First-principles data

indium gallium oxide (amorphous, 1 In per 2 Ga), O atom (bonded to 1 In and 2 Ga; 2.78 Å from the defect) at an O vacancy (charge 0; the missing O was bonded to 3 In and 1 Ga; nearest metals In at 1.7 Å, Ga at 2.1 Å, In at 2.3 Å, In at 2.4 Å and Ga at 3.0 Å)
functional: LAK on r2SCAN geometries
remark: such values missed their lab check; a learned potential made the glass; the sign means little, as η is near 1
C_Q (e²qQ/h) of ¹⁷O: -3.98 MHz